DFT results

We ran r2SCAN on r2SCAN+rVV10 geometries on reacted PH3 (split into P (on Ta) and 3 × H (on Ta)) on bare Ta(110) (coverage 0.81 per nm²) (remark: other products may be lower) and found that its work function with the adsorbate is 4.89 eV.